Calculated properties

TASK gives a substitutional Sb at the Si dangling-bond site (three N neighbours) near the interface between Si3N4 and the polar faces of Al0.25Ga0.75N (Al0.25Ga0.75N(000-1)/a-Si3N4, N face, interface 2, distance 5.1 Å into a-Si3N4) (remark: one site in one model; shallow levels aren't counted; its depth differs with its charge) an energetically favoured charge state with E_F at the top of the Al0.25Ga0.75N valence band of 2 e and a stable defect charge state at E_F = E_C of Al0.25Ga0.75N of -2 e.